Simulation summary

La5Ag4Al in No. 123 by DFT-r2SCAN -> distance between the nearest lanthanum and silver atoms 3.29 Å, distance between the nearest lanthanum and aluminum atoms 3.30 Å